Task: estimate the r²SCAN result for rhombohedral BiSc3(BO3)4 (R32, #155).
Answer: density 4.37 g/cm3, energy relative to the most stable decomposition products 0 meV per atom and cohesive energy per atom 6.61 eV atom⁻¹

Task: estimate the r²SCAN result for triclinic Ca3V2H4Si2O8 (P-1, #2).
Answer: density 3.07 g/cm3, energy relative to the most stable decomposition products 212 meV per atom and cohesive energy per atom 5.16 eV atom⁻¹

Task: estimate the r²SCAN result for monoclinic Dy2Si9B36C (Cm, #8).
Answer: density 3.35 g/cm3 and energy relative to the most stable decomposition products -40 meV per atom

Task: estimate the r²SCAN result for monoclinic Li2CaLuMgGaN4 (P21/m, #11).
Answer: density 5.42 g/cm3, energy relative to the most stable decomposition products 40 meV per atom and cohesive energy per atom 4.37 eV atom⁻¹

Task: estimate the r²SCAN result for orthorhombic AgInZrSe2S2 (Imma, #74).
Answer: density 5.24 g/cm3, energy relative to the most stable decomposition products 82 meV per atom and cohesive energy per atom 4.12 eV atom⁻¹

Q: What does r²SCAN give for tetragonal VMo7Ge4Si12 (P4/mmm, #123)?
A: The density is 6.82 g/cm3, the energy relative to the most stable decomposition products is 31 meV per atom, the cohesive energy per atom is 5.19 eV atom⁻¹ and the density of states at the Fermi level is 0.13 per eV per atom.

Q: What does r²SCAN give for rhombohedral BiZn8Co15S32 (R-3m, #166)?
A: The density is 4.84 g/cm3, the energy relative to the most stable decomposition products is 44 meV per atom and the cohesive energy per atom is 3.81 eV atom⁻¹.

Task: estimate the r²SCAN result for rhombohedral Hf4ZnPb2C2 (R3m, #160).
Answer: density 11.55 g/cm3, cohesive energy per atom 5.84 eV atom⁻¹ and density of states at the Fermi level 0.714 per eV per atom

Task: estimate the r²SCAN result for orthorhombic ScNiCu2 (Pmmn, #59).
Answer: density 7.19 g/cm3, energy relative to the most stable decomposition products 44 meV per atom, cohesive energy per atom 4.38 eV atom⁻¹ and density of states at the Fermi level 0.39 per eV per atom

Task: estimate the r²SCAN result for AlB2-type NbB2 (P6/mmm, #191) (no spin).
Answer: density 6.87 g/cm3, cohesive energy per atom 7.03 eV atom⁻¹ and density of states at the Fermi level 0.33 per eV per atom
When NbB2 (hexagonal, P6/mmm) is measured, the cohesive energy is 7.05 eV per atom (atomization energy from thermochemical data at 298 K). When NbB2 (ε, hexagonal, P6/mmm) is measured, the density is 7 g/cm³ (theoretical density).

Task: estimate the r2SCAN+rVV10 result for orthorhombic YBiIn2S6 (Pmn21, #31).
Answer: density 5.14 g/cm3 and cohesive energy per atom 4.12 eV atom⁻¹

Q: What does r²SCAN give for tetragonal Ca12H4Si3O16 (P-4, #81)?
A: The density is 3.00 g/cm3 and the cohesive energy per atom is 5.47 eV atom⁻¹.